Within r²SCAN, Au6Pd (P4/mmm, tetragonal) is found to have a basal-plane ρe-ph at 300 K of 3.778 μΩ-cm, a c-axis electron-phonon resistivity at 300 K of 4.529 μΩ-cm, an electron-phonon coupling constant λ of 0.141 and a conduction-electron mean free path at 300 K of 34.85 nm. Within PBEsol, SnGe4C (I-4m2, tetragonal) (pressurized to 1 GPa) (remark: without LO-TO splitting) is found to have a highest phonon wavenumber at q = 0 (without LO–TO splitting) of 470 cm^-1. Within HSE06, SrCoF6 (R-3m) (+1.5% uniaxial strain along [1-100]) (remark: doubtful: a missing or small moment may come from starting with too little spin, or none) is found to have a net magnetization of 0.12 μB/atom. ScCuHfS4 (Imma, orthorhombic) was studied in GAM (remark: doubtful: the gap is so narrow that the bands may be inverted), where its me* equals 0.20 m0. Within PBEsol, ZrNbCN (P21/m) is found to have an electronic DOS in a window of about ±0.2 eV centered on the Fermi energy of 0.323 states/eV per atom, a polycrystalline shear modulus in the Voigt-Reuss-Hill approximation of 178.0 GPa, a modulus of elasticity (Hill average) of 441.4 GPa, a νH of 0.240, a longitudinal wave velocity of the polycrystalline aggregate of 8.272 km/s and a transverse acoustic velocity vT in polycrystalline form of 4.840 km/s. Ag3Au3Zn4 (C2/m) was studied in LDA (remark: doubtful: it includes the strain energy of another functional's geometry), where its mixing energy relative to Au3Zn2 and Ag3Zn2 in the Immm structure equals -30.60 meV per atom. Within HSE06+D3(BJ), InSbS3 (C2/m, monoclinic) (under biaxial strain of +1% in the (100) plane) is found to have a V/N of 23.4 Å3/atom. Cd2SnSiAs4 (I-42m, tetragonal) (+1.2% strain applied along the [100] axis) was studied in r²SCAN, where its V/N equals 26.2 Å3/atom.